- Yb2MgMnCo4Ni [Imma], (101) surface: RPBE (remark: on (101), next to Co, Mg, Mn and Yb, at a higher saddle than the lowest, with the bond at 1.96 Å) transition-state energy for splitting N2 in RPBE 0.43 eV